[HSE] LiCd₉ (space group No. 123), at the lattice parameters of Ag₉Li (remark: doubtful: it relaxed to a cell whose proportions differ from the given one's by over 8%): theoretical E_gap = 0.00 eV
[HSE] Ge₂N₂O (space group No. 44), +1.6% (001) biaxial strain: theoretical E_gap = 4.00 eV